{"formula": "francium zinc arsenide (Fr4ZnAs2)", "sg": "R-3m, rhombohedral", "xc": "HISS+SOC", "atomic volume [Å³ per atom]": 47.6}
{"formula": "Na2GeN2", "sg": "I4/mmm, tetragonal", "case": "biaxial ε∥ = -1.5%, (100) plane", "xc": "HSEsol", "atomic volume [Å³ per atom]": 15.6}
{"formula": "hafnium titanium nitride (Hf2TiN2)", "sg": "C2/m, monoclinic", "xc": "PBEsol", "atomic volume [Å³ per atom]": 12.8}
{"formula": "Ti-Ta-Li compound Ti2TaLi", "sg": "P4/mmm, tetragonal", "xc": "PET-OMat-S (machine-learned potential)", "atomic volume [Å³ per atom]": 18.0}
{"formula": "ordered In0.5Al0.5P0.75As0.25", "sg": "R3m, rhombohedral", "case": "biaxial ε∥ = +1.5%, (0001) plane", "xc": "PBEsol", "atomic volume [Å³ per atom]": 23.9}
{"formula": "ordered Ba0.5Sr0.5Al2S2Se2", "sg": "C222, orthorhombic", "case": "4 GPa", "xc": "LDA", "atomic volume [Å³ per atom]": 22.7}
{"formula": "Sc-Nb-Ga compound ScNbGa", "sg": "P4/nmm, tetragonal", "xc": "PBEsol", "atomic volume [Å³ per atom]": 18.8}
{"formula": "AuCN", "sg": "P6mm", "xc": "rev-vdW-DF2", "atomic volume [Å³ per atom]": 16.7}
{"formula": "aluminum hafnium nitride (AlHf4N4)", "sg": "I4/m, tetragonal", "xc": "GAM", "atomic volume [Å³ per atom]": 12.5}
{"formula": "Mg2Zr2Li", "sg": "I4/mmm", "xc": "r2SCAN", "atomic volume [Å³ per atom]": 21.1}
{"formula": "GaAlBP3", "sg": "P3m1, trigonal", "xc": "r2SCAN", "atomic volume [Å³ per atom]": 17.5}
{"formula": "IrAl7", "sg": "Cmmm", "xc": "PET-MAD-S 1.6 (machine-learned potential)", "atomic volume [Å³ per atom]": 14.9}
{"formula": "ordered Mg0.5Zn0.5ZrBi", "sg": "Imma, orthorhombic", "xc": "optPBE-vdW", "atomic volume [Å³ per atom]": 24.3}
{"formula": "ordered Ba0.5Ca0.5As6", "sg": "Pm, monoclinic", "xc": "optB88-vdW", "atomic volume [Å³ per atom]": 25.6}
{"formula": "Ti2FeIr2NiAl2", "sg": "P-4m2, tetragonal", "xc": "r2SCAN-L", "atomic volume [Å³ per atom]": 13.4}
{"formula": "cesium cobalt phosphide (CsCo2P2)", "sg": "I4/mmm, tetragonal", "case": "uniaxial strain ε = -0.8% along [001]", "xc": "GAM", "atomic volume [Å³ per atom]": 20.3}
{"formula": "In2Ge2ScGaTe6", "sg": "C2, monoclinic", "xc": "PBEsol", "atomic volume [Å³ per atom]": 27.4}
{"formula": "SrCaNI", "sg": "P-3m1, trigonal", "case": "biaxial ε∥ = -1.5%, (0001) plane", "xc": "MACE-MPA-0+D3(BJ) (machine-learned potential)", "atomic volume [Å³ per atom]": 23.7}
{"formula": "ZrRhPt", "sg": "P63/mmc", "xc": "vdW-DF-cx", "atomic volume [Å³ per atom]": 16.3}
{"formula": "NaLiCa2AsP", "sg": "Pmm2", "case": "1 + 1 superlattice", "xc": "PET-OMat-S (machine-learned potential)", "atomic volume [Å³ per atom]": 25.4}
{"formula": "NaGaTe2", "sg": "P-4m2", "xc": "r2SCAN", "atomic volume [Å³ per atom]": 34.1}
{"formula": "Ti-Co-Ni compound Ti4Co7Ni", "sg": "P2/m, monoclinic", "case": "20 GPa", "xc": "EAM (force field)", "atomic volume [Å³ per atom]": 11.8}
{"formula": "calcium magnesium phosphide (CaMg5P4)", "sg": "P-3m1, trigonal", "xc": "MS1", "atomic volume [Å³ per atom]": 20.6}
{"formula": "Al2CO", "sg": "I-42d, tetragonal", "xc": "HSE06", "atomic volume [Å³ per atom]": 11.1}